Computed values

an N dangling bond (backed by three Ga) with O in place of the N near the interface of Si3N4 on the polar faces of GaN, 1.1 Å into the GaN from interface 2, the N face, (000-1), of GaN against Si3N4
functional: HSE
remark: one site in one model; not checked against measurements
passivation reaction energy (negative if exothermic) exchanging atoms with O₂ molecules and N₂ molecules at a Fermi level at mid-gap of GaN: -4.29 eV